First-principles data

Zr5GeTa2C2 [I4/mmm] by HSE06 (remark: doubtful: the cell and its end members may not have kept one structure) => energy relative to the composition-weighted average of Zr3TaC and Ge3TaC in their Pm-3m forms -72.49 meV per atom